Relaxed structures from a DFT study of these cases:
- S on Si's site with added H near the interface of pseudomorphic Si0.75Ge0.25 on Si(001)
- S on Si's site near the interface of pseudomorphic Si0.75Ge0.25 on Si(001)

They can include metastable forms and reference structures, such as a clean host or a free molecule. Learned potentials proposed many of the starting structures, and made any amorphous part.

A periodic cell (Ge30HSSi209, charge -1), relaxed in r2SCAN:
241
Lattice="12.174 0 0 0 12.174 0 0 0 32.9198" pbc="T T T"
Si 7.916 0.603 0.693
Si 11.563 1.859 0.701
Si 3.039 3.036 0.717
Si 6.681 4.291 0.696
Ge 10.345 5.48 0.721
Si 1.831 6.69 0.716
Si 5.473 7.931 0.713
Ge 9.123 9.139 0.718
Ge 0.63 10.313 0.696
Si 4.27 11.569 0.721
Ge 0.014 0.028 2.092
Si 3.66 1.218 2.086
Ge 7.311 2.446 2.088
Si 10.968 3.637 2.111
Si 2.407 4.853 2.066
Si 6.106 6.111 2.061
Si 9.751 7.313 2.125
Si 1.23 8.483 2.114
Si 4.858 9.742 2.093
Si 8.474 10.981 2.092
Ge 4.25 5.496 3.442
Si 7.912 6.709 3.441
Si 1.866 0.609 3.47
Si 5.471 1.797 3.465
Si 9.164 3.029 3.481
Si 0.604 4.275 3.463
Si 11.581 7.894 3.48
Si 3.041 9.135 3.47
Si 6.673 10.352 3.465
Ge 10.309 11.567 3.499
Si 6.09 0 4.84
Si 3.611 7.315 4.842
Si 7.296 8.513 4.793
Si 10.973 9.707 4.831
Si 2.467 10.971 4.827
Si 9.723 1.241 4.894
Ge 1.211 2.432 4.869
Ge 4.87 3.624 4.877
Ge 8.533 4.876 4.856
Si 0.004 6.075 4.859
Si 7.891 0.633 6.222
Si 1.824 6.677 6.226
Ge 5.481 7.875 6.204
Ge 9.137 9.073 6.204
Ge 0.622 10.36 6.223
Si 4.264 11.608 6.201
Si 11.539 1.819 6.27
Si 3.032 3.043 6.283
Si 6.708 4.247 6.263
Si 10.384 5.459 6.253
Si 0.001 0.018 7.64
Si 3.657 1.217 7.616
Si 7.306 2.431 7.617
Si 10.962 3.642 7.635
Si 2.43 4.87 7.622
Si 6.08 6.045 7.626
Si 9.723 7.241 7.619
Si 1.209 8.491 7.583
Ge 4.881 9.775 7.596
Ge 8.539 10.967 7.612
Si 1.837 0.617 8.985
Si 5.479 1.843 8.974
Si 9.131 3.017 8.99
Si 0.617 4.254 8.998
Si 4.262 5.433 8.986
Si 7.905 6.638 8.973
Ge 11.557 7.904 9.001
Ge 3.007 9.134 8.997
Si 6.71 10.34 8.993
Si 10.377 11.562 9.018
Si 8.493 4.828 10.345
Ge 6.112 0.009 10.362
Si 9.732 1.196 10.361
Si 1.256 2.438 10.353
Si 4.868 3.63 10.376
Si 0.028 6.063 10.381
Ge 3.659 7.258 10.403
Ge 7.313 8.492 10.372
Si 10.952 9.749 10.408
Si 2.379 10.974 10.373
Ge 11.594 1.777 11.733
Si 6.697 4.236 11.738
Ge 10.323 5.492 11.729
Si 7.946 0.6 11.769
Si 3.049 3.032 11.755
Si 1.811 6.658 11.787
Si 5.497 7.861 11.788
Si 9.138 9.143 11.773
Si 0.609 10.327 11.764
Ge 4.224 11.565 11.759
Si 7.314 2.419 13.101
Si 2.454 4.844 13.135
Si 6.112 6.044 13.135
Si 9.699 7.32 13.132
Si 1.242 8.509 13.117
Si 8.525 10.952 13.143
Si 3.607 1.218 13.151
Ge 10.957 3.635 13.158
Ge 4.881 9.699 13.179
Si 0.01 12.118 13.153
Si 1.822 0.542 14.52
Ge 5.479 1.806 14.52
Si 9.087 3.027 14.496
Si 0.653 4.228 14.5
Si 4.288 5.444 14.493
Si 7.911 6.685 14.52
Ge 11.557 7.925 14.501
Si 3.022 9.087 14.546
Si 6.736 10.336 14.55
Si 10.349 11.541 14.502
Ge 9.715 1.199 15.901
Ge 1.228 2.396 15.911
Si 4.878 3.661 15.913
Si 8.494 4.834 15.855
Ge 0.028 6.041 15.904
Si 3.709 7.264 15.859
Si 7.329 8.505 15.913
Si 10.941 9.759 15.905
Si 2.418 10.905 15.921
Si 6.081 12.13 15.921
Si 10.309 5.387 17.214
Si 1.925 6.638 17.226
Si 7.877 0.582 17.299
Si 11.555 1.802 17.305
Si 3.081 3.028 17.287
Si 6.704 4.261 17.27
Si 5.493 7.904 17.266
Si 9.147 9.144 17.283
Si 0.572 10.329 17.296
Si 4.244 11.533 17.272
Si 9.685 7.22 18.505
Si 1.305 8.461 18.527
Si 3.662 1.193 18.639
Si 7.298 2.434 18.64
Si 10.952 3.632 18.648
Si 2.468 4.846 18.647
Si 6.128 6.097 18.639
Si 4.83 9.71 18.641
Si 8.504 10.949 18.668
Si 12.159 12.157 18.667
S 11.793 7.212 19.465
Si 1.838 0.575 20
Si 5.477 1.825 20.009
Si 9.11 3.076 20.008
Si 0.646 4.175 19.995
Si 4.288 5.479 20.008
Si 7.952 6.732 20.019
Si 3 9.104 20.031
Si 6.665 10.342 20.013
Si 10.302 11.646 20.029
H 11.277 8.851 20.708
Si 6.083 0.004 21.373
Si 9.711 1.282 21.387
Si 1.235 2.383 21.372
Si 4.875 3.653 21.371
Si 8.511 4.895 21.37
Si 0.069 5.95 21.389
Si 3.664 7.296 21.375
Si 7.312 8.548 21.385
Si 2.423 10.945 21.386
Si 10.877 9.986 21.556
Si 7.898 0.63 22.743
Si 11.562 1.854 22.735
Si 3.041 3.056 22.727
Si 6.693 4.277 22.734
Si 10.342 5.525 22.707
Si 1.826 6.732 22.723
Si 5.483 7.924 22.735
Si 4.253 11.575 22.732
Si 9.079 9.191 22.801
Si 0.616 10.431 22.806
Si 0.004 0.068 24.149
Si 3.65 1.237 24.097
Si 7.299 2.458 24.101
Si 10.959 3.697 24.075
Si 2.423 4.89 24.08
Si 6.085 6.1 24.097
Si 9.734 7.339 24.092
Si 1.203 8.553 24.095
Si 4.865 9.754 24.095
Si 8.483 11.004 24.147
Si 1.837 0.658 25.487
Si 5.474 1.845 25.461
Si 9.133 3.069 25.451
Si 0.606 4.29 25.451
Si 4.254 5.492 25.452
Si 7.914 6.708 25.454
Si 11.56 7.933 25.46
Si 3.037 9.146 25.453
Si 6.667 10.373 25.487
Si 10.34 11.594 25.478
Si 6.069 0.024 26.835
Si 9.736 1.248 26.829
Si 1.221 2.478 26.834
Si 4.866 3.671 26.817
Si 8.518 4.883 26.819
Si 12.171 6.107 26.821
Si 3.649 7.319 26.811
Si 7.304 8.534 26.817
Si 10.953 9.758 26.823
Si 2.432 10.977 26.817
Si 7.907 0.626 28.18
Si 11.568 1.852 28.185
Si 3.048 3.073 28.189
Si 6.692 4.27 28.177
Si 10.344 5.489 28.177
Si 1.827 6.715 28.175
Si 5.477 7.92 28.17
Si 9.127 9.145 28.18
Si 0.61 10.365 28.177
Si 4.248 11.583 28.19
Si 0.003 0.017 29.536
Si 3.645 1.239 29.547
Si 7.297 2.447 29.545
Si 2.437 4.895 29.544
Si 6.078 6.095 29.536
Si 9.732 7.313 29.534
Si 1.221 8.539 29.537
Si 4.871 9.746 29.532
Si 8.518 10.974 29.54
Si 10.954 3.671 29.55
Si 1.824 0.622 30.906
Si 5.473 1.837 30.911
Si 9.124 3.05 30.904
Si 0.616 4.277 30.902
Si 4.259 5.494 30.911
Si 7.902 6.705 30.891
Si 11.564 7.918 30.885
Si 3.054 9.135 30.898
Si 6.691 10.359 30.897
Si 10.351 11.583 30.893
Si 8.495 4.875 32.246
Si 7.276 8.522 32.248
Si 10.954 9.744 32.227
Si 2.473 10.969 32.247
Si 6.086 0.005 32.265
Si 9.743 1.226 32.267
Si 1.217 2.448 32.265
Si 4.857 3.662 32.272
Si 0.019 6.107 32.255
Si 3.651 7.314 32.277

A periodic cell (Ge30HSSi209, charge -1), relaxed in r2SCAN:
241
Lattice="12.174 0 0 0 12.174 0 0 0 32.9198" pbc="T T T"
Si 7.916 0.601 0.692
Si 11.565 1.856 0.699
Si 3.039 3.034 0.715
Si 6.682 4.288 0.694
Ge 10.346 5.477 0.719
Si 1.831 6.686 0.713
Si 5.472 7.928 0.712
Ge 9.123 9.136 0.718
Ge 0.63 10.311 0.695
Si 4.27 11.567 0.719
Ge 0.014 0.026 2.092
Si 3.66 1.216 2.085
Ge 7.311 2.445 2.088
Si 10.968 3.635 2.111
Si 2.407 4.851 2.065
Si 6.106 6.109 2.061
Si 9.751 7.31 2.124
Si 1.23 8.481 2.112
Si 4.857 9.74 2.093
Si 8.473 10.98 2.092
Ge 4.249 5.497 3.443
Si 7.912 6.711 3.442
Si 1.865 0.61 3.471
Si 5.47 1.798 3.466
Si 9.162 3.031 3.482
Si 0.603 4.276 3.464
Si 11.581 7.896 3.48
Si 3.04 9.136 3.47
Si 6.671 10.354 3.466
Ge 10.307 11.569 3.501
Si 6.088 0.003 4.844
Si 3.612 7.318 4.845
Si 7.295 8.517 4.795
Si 10.972 9.71 4.833
Si 2.465 10.974 4.829
Si 9.72 1.244 4.897
Ge 1.21 2.435 4.872
Ge 4.869 3.626 4.88
Ge 8.531 4.879 4.858
Si 0.003 6.078 4.86
Si 7.888 0.64 6.227
Si 1.822 6.682 6.228
Ge 5.48 7.883 6.208
Ge 9.135 9.08 6.206
Ge 0.619 10.367 6.227
Si 4.261 11.614 6.205
Si 11.535 1.825 6.272
Si 3.03 3.049 6.286
Si 6.706 4.253 6.266
Si 10.382 5.465 6.256
Si 12.172 0.027 7.645
Si 3.654 1.224 7.622
Si 7.302 2.439 7.624
Si 10.958 3.649 7.64
Si 2.427 4.876 7.626
Si 6.079 6.053 7.628
Si 9.721 7.249 7.623
Si 1.207 8.498 7.587
Ge 4.88 9.783 7.602
Ge 8.537 10.974 7.617
Si 1.831 0.629 8.992
Si 5.475 1.853 8.982
Si 9.126 3.029 8.997
Si 0.612 4.264 9.004
Si 4.26 5.446 8.99
Si 7.903 6.649 8.978
Ge 11.554 7.914 9.006
Ge 3.004 9.143 9.003
Si 6.708 10.352 9.003
Si 10.374 11.573 9.025
Ge 6.113 0.023 10.375
Si 9.729 1.209 10.368
Si 1.25 2.451 10.363
Si 4.865 3.645 10.381
Si 8.488 4.842 10.354
Si 0.024 6.074 10.388
Ge 3.656 7.267 10.41
Ge 7.311 8.502 10.379
Si 10.95 9.759 10.413
Si 2.374 10.985 10.376
Ge 11.586 1.793 11.746
Si 6.689 4.254 11.748
Ge 10.319 5.506 11.738
Si 7.946 0.623 11.784
Si 3.044 3.056 11.759
Si 1.806 6.672 11.795
Si 5.495 7.872 11.796
Si 9.135 9.156 11.78
Si 0.605 10.34 11.771
Ge 4.218 11.576 11.762
Si 3.61 1.241 13.144
Si 7.321 2.449 13.122
Si 9.697 7.334 13.144
Si 1.233 8.521 13.127
Ge 10.953 3.653 13.174
Si 2.446 4.863 13.15
Si 6.099 6.058 13.153
Ge 4.874 9.711 13.183
Si 8.523 10.968 13.151
Si 0.006 12.131 13.163
Si 1.828 0.574 14.512
Ge 5.475 1.83 14.521
Si 9.088 3.071 14.532
Si 0.642 4.256 14.519
Si 4.27 5.475 14.518
Si 7.903 6.699 14.528
Ge 11.552 7.942 14.516
Si 6.726 10.352 14.549
Si 10.347 11.549 14.516
Si 3.014 9.103 14.553
Ge 9.715 1.218 15.902
Ge 1.226 2.417 15.915
Si 4.874 3.68 15.917
Si 8.517 4.887 15.906
Ge 12.164 6.056 15.931
Si 3.659 7.29 15.903
Si 7.316 8.522 15.904
Si 10.917 9.762 15.927
Si 2.427 10.941 15.902
Si 6.081 12.151 15.916
Si 7.88 0.59 17.298
Si 11.551 1.831 17.307
Si 3.077 3.051 17.293
Si 6.698 4.276 17.273
Si 10.296 5.503 17.315
Si 1.855 6.676 17.279
Si 5.485 7.912 17.263
Si 9.131 9.081 17.299
Si 0.585 10.367 17.257
Si 4.25 11.553 17.269
Si 1.377 8.574 18.523
Si 0.006 0.003 18.645
Si 3.666 1.212 18.637
Si 7.299 2.441 18.637
Si 10.928 3.664 18.634
Si 6.098 6.097 18.643
Si 4.894 9.742 18.632
Si 8.523 10.932 18.626
Si 2.446 4.866 18.652
Si 9.829 7.332 18.7
Si 1.839 0.612 20
Si 5.483 1.827 20.007
Si 9.12 3.048 20.008
Si 0.596 4.255 19.977
Si 4.271 5.483 20.006
Si 7.951 6.715 19.961
Si 3.088 9.149 20.006
Si 6.713 10.347 20.007
Si 10.34 11.569 19.98
S 11.955 8.046 20.288
H 0.903 8.422 21.123
Si 8.502 4.889 21.346
Si 6.097 0 21.365
Si 9.742 1.214 21.358
Si 1.218 2.445 21.356
Si 4.872 3.655 21.366
Si 3.661 7.308 21.369
Si 7.304 8.504 21.35
Si 2.449 10.964 21.369
Si 0.054 5.953 21.478
Si 10.907 9.886 21.489
Si 7.923 0.604 22.726
Si 11.567 1.835 22.718
Si 3.043 3.051 22.723
Si 6.699 4.263 22.725
Si 10.318 5.48 22.722
Si 5.487 7.913 22.728
Si 9.102 9.12 22.736
Si 4.271 11.573 22.73
Si 1.862 6.693 22.76
Si 0.632 10.383 22.759
Si 0.009 0.027 24.103
Si 3.656 1.226 24.087
Si 7.313 2.435 24.085
Si 10.955 3.66 24.081
Si 2.452 4.864 24.106
Si 6.093 6.087 24.091
Si 9.737 7.305 24.092
Si 1.227 8.531 24.093
Si 4.875 9.741 24.087
Si 8.522 10.956 24.095
Si 5.485 1.831 25.447
Si 0.609 4.269 25.447
Si 11.569 7.918 25.449
Si 10.352 11.569 25.45
Si 1.836 0.629 25.463
Si 9.134 3.043 25.455
Si 4.276 5.476 25.464
Si 7.916 6.696 25.456
Si 3.051 9.138 25.454
Si 6.694 10.354 25.459
Si 6.082 0.005 26.815
Si 9.739 1.217 26.816
Si 1.222 2.452 26.82
Si 4.883 3.65 26.818
Si 8.523 4.867 26.815
Si 0.001 6.092 26.813
Si 3.657 7.309 26.811
Si 7.308 8.524 26.812
Si 10.96 9.743 26.812
Si 2.441 10.966 26.813
Si 7.911 0.609 28.173
Si 11.569 1.832 28.174
Si 3.051 3.055 28.176
Si 6.701 4.257 28.18
Si 10.349 5.478 28.172
Si 1.831 6.703 28.17
Si 5.483 7.914 28.169
Si 9.134 9.135 28.172
Si 0.615 10.353 28.169
Si 4.259 11.574 28.179
Si 0.006 0.004 29.531
Si 3.651 1.227 29.54
Si 7.304 2.431 29.541
Si 10.959 3.656 29.54
Si 2.442 4.88 29.535
Si 6.083 6.087 29.534
Si 9.735 7.304 29.529
Si 1.224 8.528 29.532
Si 4.875 9.74 29.528
Si 8.522 10.96 29.536
Si 1.827 0.614 30.9
Si 5.476 1.83 30.907
Si 9.129 3.04 30.9
Si 0.619 4.267 30.895
Si 4.261 5.486 30.906
Si 7.906 6.699 30.889
Si 11.566 7.911 30.881
Si 3.056 9.129 30.894
Si 6.693 10.351 30.895
Si 10.353 11.575 30.89
Si 8.498 4.868 32.243
Si 0.02 6.099 32.249
Si 7.277 8.517 32.247
Si 10.954 9.737 32.225
Si 2.473 10.963 32.245
Si 9.745 1.219 32.265
Si 1.22 2.441 32.261
Si 4.859 3.656 32.269
Si 3.652 7.309 32.272
Si 6.087 12.173 32.263

A periodic cell (Ge30HSSi209, net moment 1 μB), relaxed in r2SCAN:
241
Lattice="12.174 0 0 0 12.174 0 0 0 32.9198" pbc="T T T"
Si 7.917 0.6 0.693
Si 11.566 1.854 0.699
Si 3.04 3.033 0.716
Si 6.683 4.288 0.695
Ge 10.346 5.476 0.72
Si 1.831 6.686 0.714
Si 5.472 7.927 0.712
Ge 9.123 9.136 0.719
Ge 0.63 10.31 0.696
Si 4.271 11.566 0.72
Ge 0.014 0.026 2.093
Si 3.66 1.216 2.085
Ge 7.311 2.445 2.088
Si 10.97 3.634 2.11
Si 2.408 4.851 2.066
Si 6.107 6.109 2.061
Si 9.752 7.31 2.124
Si 1.231 8.481 2.112
Si 4.859 9.74 2.093
Si 8.475 10.979 2.093
Ge 4.25 5.497 3.443
Si 7.912 6.711 3.442
Si 1.865 0.611 3.472
Si 5.471 1.798 3.466
Si 9.163 3.031 3.481
Si 0.604 4.276 3.464
Si 11.582 7.896 3.48
Si 3.041 9.136 3.47
Si 6.672 10.354 3.466
Ge 10.308 11.569 3.501
Si 6.089 0.004 4.844
Si 3.612 7.319 4.845
Si 7.296 8.517 4.795
Si 10.974 9.711 4.833
Si 2.466 10.974 4.829
Si 9.721 1.245 4.897
Ge 1.21 2.435 4.872
Ge 4.87 3.627 4.88
Ge 8.533 4.879 4.857
Si 0.005 6.078 4.86
Si 7.888 0.64 6.227
Si 1.823 6.683 6.228
Ge 5.48 7.884 6.208
Ge 9.136 9.081 6.206
Ge 0.62 10.367 6.226
Si 4.261 11.614 6.204
Si 11.535 1.826 6.272
Si 3.031 3.049 6.286
Si 6.707 4.253 6.266
Si 10.382 5.466 6.255
Si 12.173 0.028 7.644
Si 3.655 1.224 7.621
Si 7.303 2.439 7.623
Si 10.958 3.651 7.641
Si 2.428 4.877 7.626
Si 6.08 6.053 7.627
Si 9.722 7.25 7.621
Si 1.208 8.499 7.586
Ge 4.881 9.784 7.601
Ge 8.538 10.975 7.616
Si 1.832 0.63 8.991
Si 5.475 1.854 8.982
Si 9.126 3.031 8.998
Si 0.613 4.266 9.003
Si 4.26 5.445 8.99
Si 7.903 6.649 8.976
Ge 11.555 7.915 9.004
Ge 3.005 9.143 9.001
Si 6.709 10.353 9.001
Si 10.375 11.574 9.024
Ge 6.114 0.024 10.375
Si 9.729 1.211 10.368
Si 1.25 2.452 10.361
Si 4.865 3.645 10.382
Si 8.486 4.844 10.355
Si 0.024 6.075 10.385
Ge 3.657 7.269 10.408
Ge 7.312 8.503 10.377
Si 10.951 9.761 10.411
Si 2.376 10.985 10.373
Ge 11.587 1.794 11.745
Ge 10.319 5.507 11.735
Si 7.946 0.626 11.784
Si 3.043 3.055 11.759
Si 6.686 4.256 11.751
Si 1.807 6.673 11.792
Si 5.495 7.873 11.793
Si 9.135 9.158 11.777
Si 0.605 10.341 11.768
Ge 4.218 11.578 11.76
Si 3.61 1.24 13.145
Si 7.32 2.452 13.122
Si 2.444 4.864 13.149
Si 9.695 7.335 13.14
Si 1.234 8.523 13.124
Si 8.522 10.969 13.149
Ge 10.951 3.655 13.172
Si 6.095 6.062 13.155
Ge 4.875 9.713 13.18
Si 0.006 12.132 13.162
Si 1.825 0.573 14.514
Ge 5.474 1.831 14.52
Si 9.088 3.073 14.533
Si 0.641 4.256 14.517
Si 4.263 5.476 14.523
Si 7.903 6.7 14.527
Ge 11.551 7.943 14.509
Si 3.015 9.104 14.549
Si 6.726 10.354 14.547
Si 10.346 11.551 14.513
Ge 9.713 1.219 15.9
Ge 1.226 2.418 15.912
Si 4.873 3.68 15.916
Si 8.516 4.889 15.906
Ge 12.162 6.059 15.924
Si 3.658 7.295 15.904
Si 7.316 8.523 15.901
Si 10.916 9.761 15.919
Si 2.43 10.939 15.9
Si 6.081 12.152 15.914
Si 7.878 0.592 17.296
Si 11.55 1.832 17.302
Si 3.075 3.051 17.291
Si 6.698 4.276 17.273
Si 10.3 5.502 17.312
Si 1.848 6.674 17.281
Si 5.487 7.913 17.261
Si 9.131 9.086 17.296
Si 0.578 10.371 17.255
Si 4.252 11.555 17.267
Si 1.362 8.578 18.539
Si 0.006 0.009 18.646
Si 3.666 1.214 18.637
Si 7.298 2.44 18.636
Si 10.928 3.662 18.634
Si 6.098 6.097 18.64
Si 4.892 9.742 18.628
Si 8.515 10.933 18.625
Si 2.45 4.867 18.655
Si 9.827 7.334 18.701
Si 1.837 0.619 20
Si 5.483 1.827 20.006
Si 9.121 3.042 20.007
Si 0.598 4.254 19.973
Si 4.275 5.482 20.007
Si 7.947 6.712 19.965
Si 3.088 9.151 20.015
Si 6.707 10.347 20.006
Si 10.336 11.569 19.974
S 11.952 8.043 20.285
H 0.909 8.421 21.128
Si 8.501 4.882 21.345
Si 7.3 8.504 21.349
Si 6.095 0 21.364
Si 9.739 1.212 21.364
Si 1.217 2.446 21.364
Si 4.872 3.654 21.367
Si 3.665 7.304 21.368
Si 2.449 10.973 21.369
Si 0.05 5.964 21.469
Si 10.919 9.873 21.472
Si 7.919 0.604 22.727
Si 11.566 1.831 22.721
Si 3.045 3.05 22.726
Si 6.698 4.261 22.727
Si 10.313 5.48 22.724
Si 5.487 7.912 22.73
Si 9.104 9.113 22.731
Si 4.272 11.574 22.732
Si 1.862 6.698 22.761
Si 0.639 10.377 22.759
Si 0.007 0.025 24.107
Si 3.656 1.225 24.09
Si 7.311 2.434 24.086
Si 10.959 3.657 24.084
Si 2.45 4.862 24.108
Si 6.092 6.085 24.092
Si 9.741 7.305 24.098
Si 1.225 8.529 24.103
Si 4.875 9.741 24.088
Si 8.527 10.956 24.092
Si 5.484 1.829 25.449
Si 1.835 0.625 25.462
Si 9.133 3.044 25.451
Si 0.61 4.266 25.451
Si 4.274 5.477 25.463
Si 7.915 6.693 25.456
Si 11.569 7.917 25.456
Si 3.053 9.137 25.458
Si 6.698 10.348 25.454
Si 10.352 11.568 25.454
Si 6.087 0.003 26.812
Si 9.74 1.219 26.816
Si 1.221 2.447 26.821
Si 4.879 3.65 26.818
Si 8.523 4.866 26.816
Si 0.001 6.089 26.816
Si 3.657 7.307 26.813
Si 7.309 8.522 26.813
Si 10.96 9.743 26.816
Si 2.44 10.965 26.815
Si 7.911 0.61 28.174
Si 11.569 1.831 28.177
Si 3.05 3.052 28.177
Si 6.7 4.257 28.18
Si 10.348 5.476 28.175
Si 1.831 6.701 28.173
Si 5.483 7.912 28.171
Si 9.133 9.134 28.175
Si 0.615 10.352 28.172
Si 4.263 11.571 28.177
Si 0.007 0.003 29.534
Si 3.654 1.224 29.54
Si 7.303 2.431 29.541
Si 10.959 3.654 29.543
Si 2.441 4.877 29.536
Si 6.083 6.085 29.535
Si 9.736 7.303 29.531
Si 1.224 8.527 29.534
Si 4.875 9.738 29.529
Si 8.523 10.961 29.537
Si 1.83 0.611 30.899
Si 5.476 1.829 30.908
Si 9.128 3.04 30.9
Si 0.618 4.266 30.897
Si 4.26 5.483 30.905
Si 7.906 6.698 30.89
Si 11.566 7.91 30.883
Si 3.056 9.128 30.894
Si 6.694 10.351 30.894
Si 10.353 11.574 30.891
Si 8.498 4.868 32.245
Si 7.278 8.517 32.248
Si 10.955 9.736 32.227
Si 2.474 10.962 32.246
Si 9.745 1.219 32.266
Si 1.221 2.439 32.261
Si 4.859 3.655 32.27
Si 0.021 6.099 32.251
Si 3.652 7.307 32.273
Si 6.088 12.172 32.264
